Calculations on Te-site As in Ra2TeF2 (I4/mmm, tetragonal) (1 in 5) with r2SCAN meta-GGA yield a lattice constant a of 4.471 Å, a lattice constant c of 14.51 Å and a change in volume per atom of -0.886 %.

Calculations on YNiCuSi2 (I-4m2) with DFT (PBEsol) yield a formation energy of -0.79 eV/atom.